- Pmmn Cu3Al(100) with one adsorbed N atom per cell, 92 Å² surface cell, with the a axis shorter than b: LAK + Boltzmann transport (remark: the same calculation in r2SCAN missed its lab check on pure metals) diffuseness 1 - p of electron scattering (share of drift momentum lost, 0 if specular) 0.543, added resistivity times thickness per surface of a thick film (averaged over current directions) 9.59 μΩ cm nm, added resistivity times thickness per surface of a thick film (current along [001]) 8.92 μΩ cm nm, added resistivity times thickness per surface of a thick film (current along [010]) 10.25 μΩ cm nm, diffuse-scattering cross-section per defect 40.4 Å², rise in resistivity times thickness over the clean surface's, scaled to one defect per nm² 7.13 μΩ cm nm
- fcc Cu(100) with a single O adatom per supercell, A = 102 Å² per surface cell: LAK + Boltzmann transport (remark: the same calculation in r2SCAN missed its lab check) diffuseness 1 - p of electron scattering (share of drift momentum lost, 0 if specular) 0.379, added resistivity times thickness per surface of a thick film 4.33 μΩ cm nm, diffuse-scattering cross-section per defect 38.1 Å², rise in resistivity times thickness over the clean surface's, scaled to one defect per nm² 4.34 μΩ cm nm
- hcp Ru(11-20) with 7.5 H atoms per nm², deposited at random and annealed, mean of 2 samples, 80 Å² surface cell: LAK + Boltzmann transport (remark: the same calculation in r2SCAN missed its lab check) diffuseness 1 - p of electron scattering (share of drift momentum lost, 0 if specular) 0.746, added resistivity times thickness per surface of a thick film (averaged over current directions) 5.73 μΩ cm nm, added resistivity times thickness per surface of a thick film (current along [0001]) 3.05 μΩ cm nm, added resistivity times thickness per surface of a thick film (current along [1-100]) 8.41 μΩ cm nm
- CsCl-structured NiAl(110) dosed with 4.3 O atoms per nm² at random positions and annealed, sample-averaged (N = 2), 93 Å² surface area per cell: PBEsol + Boltzmann transport (remark: the same calculation in r2SCAN missed its lab check on pure metals) diffuseness 1 - p of electron scattering (share of drift momentum lost, 0 if specular) 0.822, added resistivity times thickness per surface of a thick film (averaged over current directions) 11.32 μΩ cm nm, added resistivity times thickness per surface of a thick film (current along [001]) 7.31 μΩ cm nm, added resistivity times thickness per surface of a thick film (current along [1-10]) 15.36 μΩ cm nm
- ideal flat Si-terminated WSi$_{2}$(001) surface of the C11b phase, free of adsorbates, as-cut spacing of 1.29 Å from the top layer to the (W) layer below, primitive surface cell: PBEsol + Boltzmann transport (remark: the same calculation in r2SCAN missed its lab check on pure metals) diffuseness 1 - p of electron scattering (share of drift momentum lost, 0 if specular) 0.000, added resistivity times thickness per surface of a thick film 0.02 μΩ cm nm, diffuseness 1 - p of electron scattering (share of drift momentum lost, 0 if specular) (before relaxation) 0.000, added resistivity times thickness per surface of a thick film (if it were fully diffuse) 53.19 μΩ cm nm
- aluminum-terminated (110) face of theta-phase CuAl$_{2}$ after adsorption of one tantalum atom per cell, cut with its top layer 1.35 Å above the next (Al) layer, termination variant 1, 163 Å² surface cell: LAK + Boltzmann transport (remark: the same calculation in r2SCAN missed its lab check on pure metals) diffuseness 1 - p of electron scattering (share of drift momentum lost, 0 if specular) 0.622, added resistivity times thickness per surface of a thick film (averaged over current directions) 8.36 μΩ cm nm, added resistivity times thickness per surface of a thick film (current along [001]) 7.24 μΩ cm nm, added resistivity times thickness per surface of a thick film (current along [1-10]) 9.48 μΩ cm nm, diffuse-scattering cross-section per defect 37.6 Å², rise in resistivity times thickness over the clean surface's, scaled to one defect per nm² 5.06 μΩ cm nm
- CsCl-structured RhAl(110) with 1 Ti adatom/cell, A = 100 Å² per surface cell: LAK + Boltzmann transport (remark: the same calculation in r2SCAN missed its lab check on pure metals; a wider cell would probably scatter more) diffuseness 1 - p of electron scattering (share of drift momentum lost, 0 if specular) 0.353, added resistivity times thickness per surface of a thick film (averaged over current directions) 10.35 μΩ cm nm, added resistivity times thickness per surface of a thick film (current along [001]) 14.04 μΩ cm nm, added resistivity times thickness per surface of a thick film (current along [1-10]) 6.62 μΩ cm nm, diffuse-scattering cross-section per defect 25.5 Å², rise in resistivity times thickness over the clean surface's, scaled to one defect per nm² 7.46 μΩ cm nm
- fcc Ir(100) with one adsorbed Si atom per cell, 118 Å² surface cell: r2SCAN + Boltzmann transport (remark: this method missed its lab check) diffuseness 1 - p of electron scattering (share of drift momentum lost, 0 if specular) 0.419, added resistivity times thickness per surface of a thick film 3.11 μΩ cm nm, diffuse-scattering cross-section per defect 18.0 Å², rise in resistivity times thickness over the clean surface's, scaled to one defect per nm² 1.33 μΩ cm nm
- P21/m AuAl(010) with one adsorbed C atom per cell, 160 Å² surface cell, cell with β = 92°: LAK + Boltzmann transport (remark: the same calculation in r2SCAN missed its lab check on pure metals; includes a change of the whole surface's reconstruction; a wider cell would probably scatter more) diffuseness 1 - p of electron scattering (share of drift momentum lost, 0 if specular) 0.499, added resistivity times thickness per surface of a thick film (averaged over current directions) 10.19 μΩ cm nm, added resistivity times thickness per surface of a thick film (current along [100]) 12.77 μΩ cm nm, added resistivity times thickness per surface of a thick film (current perpendicular to [100]) 7.56 μΩ cm nm, diffuse-scattering cross-section per defect 42.5 Å², rise in resistivity times thickness over the clean surface's, scaled to one defect per nm² 8.67 μΩ cm nm
- TiN/Cu(111) interface with fcc Cu and a thin melt-quenched TiN layer, layer atom density 43 per nm², sample mean (N = 2), simulation cell area 89 Å²: LAK + Boltzmann transport (remark: the same calculation in r2SCAN missed its lab check; a learned potential made the layer; so thin a layer can crystallize, which makes the result depend on the cell) diffuseness 1 - p of electron scattering (share of drift momentum lost, 0 if specular) 0.904, added resistivity times thickness per surface of a thick film 10.62 μΩ cm nm
- thin melt-quenched Ru film on fcc Cu(111), layer atom density 30 per nm², sample mean (N = 2), simulation cell area 89 Å²: r2SCAN + Boltzmann transport (remark: this method missed its lab check; a learned potential made the layer; so thin a layer can crystallize, which makes the result depend on the cell) diffuseness 1 - p of electron scattering (share of drift momentum lost, 0 if specular) 0.699, added resistivity times thickness per surface of a thick film 8.16 μΩ cm nm
- I4/mmm Pt2Si(112) with a flat, clean surface, primitive surface cell: LAK + Boltzmann transport (remark: the same calculation in r2SCAN missed its lab check on pure metals) diffuseness 1 - p of electron scattering (share of drift momentum lost, 0 if specular) 0.777, added resistivity times thickness per surface of a thick film (averaged over current directions) 23.28 μΩ cm nm, added resistivity times thickness per surface of a thick film (current along [11-1]) 20.63 μΩ cm nm, added resistivity times thickness per surface of a thick film (current along [1-10]) 25.91 μΩ cm nm, diffuseness 1 - p of electron scattering (share of drift momentum lost, 0 if specular) (before relaxation) 0.794, added resistivity times thickness per surface of a thick film (if it were fully diffuse) 29.96 μΩ cm nm
- bcc Mo(110) with a flat, clean surface, 112 Å² surface cell: LAK + Boltzmann transport (remark: the same calculation in r2SCAN missed its lab check) diffuseness 1 - p of electron scattering (share of drift momentum lost, 0 if specular) 0.093, added resistivity times thickness per surface of a thick film (averaged over current directions) 1.02 μΩ cm nm, added resistivity times thickness per surface of a thick film (current along [001]) 1.30 μΩ cm nm, added resistivity times thickness per surface of a thick film (current along [1-10]) 0.74 μΩ cm nm, diffuseness 1 - p of electron scattering (share of drift momentum lost, 0 if specular) (before relaxation) 0.105, added resistivity times thickness per surface of a thick film (if it were fully diffuse) 10.89 μΩ cm nm
- Si$_{3}$N$_{4}$/Ir(111) interface with fcc Ir and a thin melt-quenched Si$_{3}$N$_{4}$ layer, layer atom density 48 per nm², sample mean (N = 2), simulation cell area 102 Å²: PBEsol+SOC + Boltzmann transport (remark: the same calculation in r2SCAN missed its lab check; a learned potential made the layer) diffuseness 1 - p of electron scattering (share of drift momentum lost, 0 if specular) 0.818, added resistivity times thickness per surface of a thick film 5.10 μΩ cm nm
- flat, uncovered (100) face of PtSi in the MnP structure, ending in a layer of Si atoms, as-cut spacing of 0.81 Å from the top layer to the (Si) layer below, primitive surface cell: LAK + Boltzmann transport (remark: the same calculation in r2SCAN missed its lab check on pure metals) diffuseness 1 - p of electron scattering (share of drift momentum lost, 0 if specular) 0.243, added resistivity times thickness per surface of a thick film (averaged over current directions) 7.70 μΩ cm nm, added resistivity times thickness per surface of a thick film (current along [010]) 12.08 μΩ cm nm, added resistivity times thickness per surface of a thick film (current along [001]) 3.27 μΩ cm nm, diffuseness 1 - p of electron scattering (share of drift momentum lost, 0 if specular) (before relaxation) 0.273, added resistivity times thickness per surface of a thick film (if it were fully diffuse) 31.61 μΩ cm nm
- SiOCH/Cu(111) interface with fcc Cu and a thin melt-quenched SiOCH layer, layer atom density 62 per nm², sample mean (N = 2), simulation cell area 89 Å²: r2SCAN + Boltzmann transport (remark: this method missed its lab check; a learned potential made the layer) diffuseness 1 - p of electron scattering (share of drift momentum lost, 0 if specular) 0.981, added resistivity times thickness per surface of a thick film 11.44 μΩ cm nm